According to PBEsol on HSE06 geometries, an O vacancy (charge 0; 3.9 Å into the amorphous Al2O3 from the interface at the N face (000-1) of Al0.25Ga0.75N; nearest its centre are Al at 1.8 Å, Al at 2.0 Å and Al at 2.1 Å) in a stack of (0001) Al$_{0.25}$Ga$_{0.75}$N capped with Al$_{2}$O$_{3}$ (remark: atoms' shifts narrowly missed their lab check; one small model of the interface; the glass has partly ordered) has an initial-state Al 2p binding-energy shift caused by the defect (one atom 1.8 Å from the defect's centre) of -0.05 eV, an initial-state Al 2p binding-energy shift caused by the defect (one atom 2.0 Å from the defect's centre) of 0.14 eV, an initial-state Al 2p binding-energy shift caused by the defect (one atom 2.1 Å from the defect's centre) of -0.07 eV, an initial-state Al 2p binding-energy shift caused by the defect (one atom 2.2 Å from the defect's centre) of -0.06 eV, an initial-state O 1s binding-energy shift caused by the defect (one atom 2.4 Å from the defect's centre) of 0.19 eV and an initial-state O 1s binding-energy shift caused by the defect (one atom 2.5 Å from the defect's centre) of 0.24 eV.